Computed values

- the gas-phase reaction Li(OAc) → Li + OAc: a collision-limit estimate on ωB97M-V//PBE0-D3(BJ) (remark: not checked against measurements) upper-limit estimate of log10(k_∞ / s⁻¹) at T = 200 °C -40.1, upper-limit estimate of log10(k_∞ / s⁻¹) at T = 300 °C -30.2, upper-limit estimate of log10(k_∞ / s⁻¹) at T = 400 °C -23.2
- gas-phase reaction SnMe3(NEtMe) → SnMe2(NEtMe) + Me: a collision-limit estimate on ωB97M-V//PBE0-D3(BJ) (remark: not checked against measurements) upper-limit estimate of log10(k_∞ / s⁻¹) at T = 200 °C -12.4, upper-limit estimate of log10(k_∞ / s⁻¹) at T = 300 °C -7.0, upper-limit estimate of log10(k_∞ / s⁻¹) at T = 400 °C -3.3
- gas-phase reaction CrO2 → CrO + O: a collision-limit estimate on PBE0-D3(BJ) (remark: not checked against measurements) upper-limit estimate of log10(k_∞ / s⁻¹) at T = 200 °C -36.3, upper-limit estimate of log10(k_∞ / s⁻¹) at T = 300 °C -27.0, upper-limit estimate of log10(k_∞ / s⁻¹) at T = 400 °C -20.5
- gas-phase reaction Si(nPr)(OMe)3 → Si(nPr)(OMe)2 + OMe: a collision-limit estimate on ωB97M(2)//PBE0-D3(BJ) (remark: not checked against measurements) upper-limit estimate of log10(k_∞ / s⁻¹) at T = 200 °C -37.0, upper-limit estimate of log10(k_∞ / s⁻¹) at T = 300 °C -27.1, upper-limit estimate of log10(k_∞ / s⁻¹) at T = 400 °C -20.2
- gas-phase reaction GeMe3(NHMe) → GeMe3 + NHMe: a collision-limit estimate on PBE0-D3(BJ) (remark: not checked against measurements) upper-limit estimate of log10(k_∞ / s⁻¹) at T = 200 °C -17.1, upper-limit estimate of log10(k_∞ / s⁻¹) at T = 300 °C -10.9, upper-limit estimate of log10(k_∞ / s⁻¹) at T = 400 °C -6.5
- gas-phase reaction GaBr3(NH3) → GaBr3 + NH3: a collision-limit estimate on CCSD(T)//PBE0-D3(BJ) (remark: not checked against measurements) upper-limit estimate of log10(k_∞ / s⁻¹) at T = 200 °C 3.8, upper-limit estimate of log10(k_∞ / s⁻¹) at T = 300 °C 6.1, upper-limit estimate of log10(k_∞ / s⁻¹) at T = 400 °C 7.7
- gas-phase reaction V(vinyl)Cl3 → VCl3 + vinyl: a collision-limit estimate on ωB97M(2)//PBE0-D3(BJ) (remark: not checked against measurements) upper-limit estimate of log10(k_∞ / s⁻¹) at T = 200 °C -6.1, upper-limit estimate of log10(k_∞ / s⁻¹) at T = 300 °C -1.8, upper-limit estimate of log10(k_∞ / s⁻¹) at T = 400 °C 1.2
- gas-phase reaction SeEt2 → SeEt + Et: a collision-limit estimate on r²SCAN-D4//PBE0-D3(BJ) (remark: not checked against measurements) upper-limit estimate of log10(k_∞ / s⁻¹) at T = 200 °C -6.9, upper-limit estimate of log10(k_∞ / s⁻¹) at T = 300 °C -2.2, upper-limit estimate of log10(k_∞ / s⁻¹) at T = 400 °C 1.1
- gas-phase reaction ZnCl2(py) → ZnCl2 + pyridine, py: pyridine: a collision-limit estimate on CCSD(T)//PBE0-D3(BJ) (remark: not checked against measurements) upper-limit estimate of log10(k_∞ / s⁻¹) at T = 200 °C 4.9, upper-limit estimate of log10(k_∞ / s⁻¹) at T = 300 °C 7.1, upper-limit estimate of log10(k_∞ / s⁻¹) at T = 400 °C 8.6
- gas-phase reaction [FeCl3]2 → 2 FeCl3: a collision-limit estimate on r²SCAN-D4//PBE0-D3(BJ) (remark: not checked against measurements; a ground state's spin is unsure) upper-limit estimate of log10(k_∞ / s⁻¹) at T = 200 °C 3.0, upper-limit estimate of log10(k_∞ / s⁻¹) at T = 300 °C 6.0, upper-limit estimate of log10(k_∞ / s⁻¹) at T = 400 °C 8.1
- gas-phase reaction Ca(OMe)2 → Ca(OMe) + OMe: a collision-limit estimate on CCSD(T)//PBE0-D3(BJ) (remark: not checked against measurements) upper-limit estimate of log10(k_∞ / s⁻¹) at T = 200 °C -27.0, upper-limit estimate of log10(k_∞ / s⁻¹) at T = 300 °C -19.2, upper-limit estimate of log10(k_∞ / s⁻¹) at T = 400 °C -13.7
- gas-phase reaction MnCp(CO)2(OH2) → MnCp(CO)2 + H2O: a collision-limit estimate on CCSD(T)//PBE0-D3(BJ) (remark: not checked against measurements; a ground state's spin is unsure; a large T1 diagnostic) upper-limit estimate of log10(k_∞ / s⁻¹) at T = 200 °C 9.6, upper-limit estimate of log10(k_∞ / s⁻¹) at T = 300 °C 11.1, upper-limit estimate of log10(k_∞ / s⁻¹) at T = 400 °C 12.2
- gas-phase reaction IrF2 → IrF + F: a collision-limit estimate on ωB97M-V//PBE0-D3(BJ) (remark: not checked against measurements; unsure, as CCSD(T) disagrees; spin-orbit coupling is treated only roughly) upper-limit estimate of log10(k_∞ / s⁻¹) at T = 200 °C -37.6, upper-limit estimate of log10(k_∞ / s⁻¹) at T = 300 °C -28.1, upper-limit estimate of log10(k_∞ / s⁻¹) at T = 400 °C -21.5
- gas-phase reaction GeH3(nPr) → GeH3 + nPr: a collision-limit estimate on CCSD(T)//PBE0-D3(BJ) (remark: not checked against measurements) upper-limit estimate of log10(k_∞ / s⁻¹) at T = 200 °C -15.9, upper-limit estimate of log10(k_∞ / s⁻¹) at T = 300 °C -9.8, upper-limit estimate of log10(k_∞ / s⁻¹) at T = 400 °C -5.5
- gas-phase reaction [Cu(NEt2)]2 → 2 Cu(NEt2): a collision-limit estimate on r²SCAN-D4//PBE0-D3(BJ) (remark: not checked against measurements) upper-limit estimate of log10(k_∞ / s⁻¹) at T = 200 °C -7.5, upper-limit estimate of log10(k_∞ / s⁻¹) at T = 300 °C -2.8, upper-limit estimate of log10(k_∞ / s⁻¹) at T = 400 °C 0.5
- gas-phase reaction BMe2(SH) → BMe2 + SH: a collision-limit estimate on PBE0-D3(BJ) (remark: not checked against measurements) upper-limit estimate of log10(k_∞ / s⁻¹) at T = 200 °C -31.3, upper-limit estimate of log10(k_∞ / s⁻¹) at T = 300 °C -22.6, upper-limit estimate of log10(k_∞ / s⁻¹) at T = 400 °C -16.5
- gas-phase reaction SeMe(NiPr2) → SeMe + NiPr2: a collision-limit estimate on ωB97M(2)//PBE0-D3(BJ) (remark: not checked against measurements) upper-limit estimate of log10(k_∞ / s⁻¹) at T = 200 °C -2.9, upper-limit estimate of log10(k_∞ / s⁻¹) at T = 300 °C 1.0, upper-limit estimate of log10(k_∞ / s⁻¹) at T = 400 °C 3.7
- gas-phase reaction OsO → Os + O: a collision-limit estimate on CCSD(T)//PBE0-D3(BJ) (remark: not checked against measurements; spin-orbit coupling is treated only roughly; a ground state's spin is unsure; the program warned about an electronic state) upper-limit estimate of log10(k_∞ / s⁻¹) at T = 200 °C -31.5, upper-limit estimate of log10(k_∞ / s⁻¹) at T = 300 °C -23.3, upper-limit estimate of log10(k_∞ / s⁻¹) at T = 400 °C -17.4
- gas-phase reaction [Ba(OH)2]2 → 2 Ba(OH)2: a collision-limit estimate on CCSD(T)//PBE0-D3(BJ) (remark: not checked against measurements) upper-limit estimate of log10(k_∞ / s⁻¹) at T = 200 °C -6.8, upper-limit estimate of log10(k_∞ / s⁻¹) at T = 300 °C -2.6, upper-limit estimate of log10(k_∞ / s⁻¹) at T = 400 °C 0.3
- the gas-phase reaction HfCl4(NH3) → HfCl4 + NH3: a collision-limit estimate on ωB97M(2)//PBE0-D3(BJ) (remark: not checked against measurements) upper-limit estimate of log10(k_∞ / s⁻¹) at T = 200 °C 6.3, upper-limit estimate of log10(k_∞ / s⁻¹) at T = 300 °C 8.1, upper-limit estimate of log10(k_∞ / s⁻¹) at T = 400 °C 9.4
- the gas-phase reaction GeCl2(NMe2)2 → GeCl2(NMe2) + NMe2: a collision-limit estimate on r²SCAN-D4//PBE0-D3(BJ) (remark: not checked against measurements) upper-limit estimate of log10(k_∞ / s⁻¹) at T = 200 °C -7.4, upper-limit estimate of log10(k_∞ / s⁻¹) at T = 300 °C -2.6, upper-limit estimate of log10(k_∞ / s⁻¹) at T = 400 °C 0.8
- gas-phase reaction B(NMe2)(OH)2 → B(NMe2)(OH) + OH: a collision-limit estimate on ωB97M(2)//PBE0-D3(BJ) (remark: not checked against measurements) upper-limit estimate of log10(k_∞ / s⁻¹) at T = 200 °C -47.5, upper-limit estimate of log10(k_∞ / s⁻¹) at T = 300 °C -35.9, upper-limit estimate of log10(k_∞ / s⁻¹) at T = 400 °C -27.8
- gas-phase reaction YCl2(NH2) → YCl2 + NH2: a collision-limit estimate on ωB97M(2)//PBE0-D3(BJ) (remark: not checked against measurements) upper-limit estimate of log10(k_∞ / s⁻¹) at T = 200 °C -28.2, upper-limit estimate of log10(k_∞ / s⁻¹) at T = 300 °C -20.2, upper-limit estimate of log10(k_∞ / s⁻¹) at T = 400 °C -14.6
- gas-phase reaction Ru(acac)2(cod) → Ru(acac)(cod) + acac, acac: acetylacetonato, cod: 1,5-cyclooctadiene: a collision-limit estimate on PBE0-D3(BJ) (remark: not checked against measurements) upper-limit estimate of log10(k_∞ / s⁻¹) at T = 200 °C -7.3, upper-limit estimate of log10(k_∞ / s⁻¹) at T = 300 °C -2.1, upper-limit estimate of log10(k_∞ / s⁻¹) at T = 400 °C 1.5